Computed values

We ran vdW-DF2 on TiO (space group P6̄m2) and found that its density of electronic states g(E) within roughly 0.2 eV on either side of the Fermi level is 0.041 states/eV per atom.
We ran PET-MAD-S 1.6 (machine-learned potential) on Ga₄Bi₃Sb (space group P4̄3m) and found that its Γ-point frequency of the computational cell's topmost phonon branch is 196.6 cm-1 and its mixing enthalpy with respect to F4̄3m GaSb and F4̄3m GaBi is 7.201 meV atom⁻¹.